Calculated properties

* hydroxylated bixbyite Y2O3(111), with 3.1 bridging OH per nm², reaction O-Y(MeCp)2* + H2O → O-Y(MeCp)(OH)* + MeCpH (co-reactant's ligand exchange; following O-H* + Y(MeCp)3 → O-Y(MeCp)2* + MeCpH; the grafted Y is bonded to one O and one OH of the surface), 1.94 nm² cell: r²SCAN+rVV10 Bader net atomic charge on the reacting Y atom, transition state 2.14 e, Bader net atomic charge on the reacting O atom, transition state -1.33 e, Bader net atomic charge on the reacting H atom, transition state 0.39 e